Computed values

- Nb5Bi in Cmmm: DFT (LDA) calculated band gap 0.00 eV
- BaOsN3 in Pmc21, on the lattice of BaFeN3: vdW-DF-C09 density of states within about 0.2 eV of the Fermi level 0.294 states/eV per atom
- Sn2SSe3 in Cm, on the lattice of Ge2SSe3: HSE06+D3(BJ) calculated smallest direct gap 2.458 eV
- CaMgZnSi2 in I-4m2: DFT (r2SCAN) density of states within about 0.2 eV of the Fermi level 0.255 states/eV per atom, shear modulus (Hill average) 38.39 GPa, Young's modulus (Hill average) 96.36 GPa, elastic constant C11 119.8 GPa, elastic constant C12 33.14 GPa, elastic constant C13 36.69 GPa
- CaTiPb2O6 in F-43m, on the lattice of SrTiPb2O6: hybrid DFT (HSE06) mean electron mass 0.36 electron masses
- beta-silicon nitride, -0.8% uniaxial strain along [0001]: r2SCAN+rVV10 hole mass (harmonic mean over directions) 1.027 m_e, energy relative to the unstrained cell 1.091 meV/atom, uniaxial stress, positive in tension -4.240 GPa
- RhNiCuAl2 in P3m1, at 3 GPa: DFT (r2SCAN) density of states within about 0.2 eV of the Fermi level 0.452 states/eV per atom
- CO2 (carbon dioxide) in P42/mnm: HSE06+D3 bulk modulus 6 GPa [experiment: CO2 (I, Pa-3): bulk modulus = 6.1 GPa]
- Ga3AlPAs3 in P3m1, +2% biaxial strain in the (10-10) plane, other dimensions held: SCAN+rVV10 hole mass (harmonic mean over directions) 0.150 m_e
- K2Rb2TeSe in Imma: vdW-DF calculated band gap 2.00 eV
- LiAgSc2Se4 in I-4: MACE-MPA-0 (machine-learned potential) volume 27.8 Å³ per atom
- HfMoSi3C5 in P3m1: WC (remark: doubtful: it includes the strain energy of another functional's geometry) energy of formation 0.01 eV per atom
- GeCu2O4 in C2/c: DFT-PBEsol (remark: doubtful: it relaxed to a cell whose proportions differ from the given one's by over 8%) net moment 0.00 μB per atom
- NaRuS2 in P-3m1: PET-OMat-S (machine-learned potential) (remark: without LO-TO splitting) top optical phonon 278 cm⁻¹
- SrAg2SiTe4 in I222: SOGGA (remark: without LO-TO splitting) top optical phonon 350 cm⁻¹
- Ag6Sn in R-3m: GFN1-xTB (tight binding) (remark: without LO-TO splitting) top optical phonon 168 cm⁻¹